Simulation summary

When the reaction [C8H17O3P]H* + Ru(EtCp)2 → [C8H17O3P]Ru(EtCp)* + EtCpH (Ru(EtCp)2 = bis(ethylcyclopentadienyl)ruthenium) at a full inhibitor layer of octylphosphonic acid (bound by OctPO3H2 + OH* → PC8H18O3* + H2O; 4.1 per nm²), less one molecule per cell, on a-SiO2 with a surface OH coverage of 4.1 per nm² (10 Pa gas pressure, 1.45 nm² cell) is calculated with transition-state theory on r²SCAN+rVV10 (remark: not checked against measurements; a higher saddle may lie on the way; from a constrained structure, not a true saddle; one patch of a glass that a learned potential made; the reference layer relaxed to a lower form; the slab has a lower form; with estimated vibrations), the Arrhenius activation energy of the reaction from the adsorbed state (250 °C) is 2.80 eV, the log10 of the prefactor of the reaction from the adsorbed state in s⁻¹ (250 °C) is 11.1, the log10 of the rate constant of the reaction from the adsorbed state in s⁻¹ (250 °C) is -15.9 and the log10 of the reverse rate constant in s⁻¹ (250 °C) is 7.3.